Computed values

Na2MgBr4 in Cmmm | DFT-HSE06 | calculated minimum vertical gap between the valence and conduction bands: 5.48 eV
hexagonal ScPd$_{6}$Si$_{4}$ in P$\bar{6}$m2 | DFT-r2SCAN | bulk modulus: 176 GPa
orthorhombic La$_{2}$Pt$_{3}$Si in Pmm2 | r²SCAN+rVV10 | volume: 22 Å^3/atom
tetragonal ZrTiAs in I4/mmm | r²SCAN+rVV10 | magnetic moment: 0.0 μ_B/atom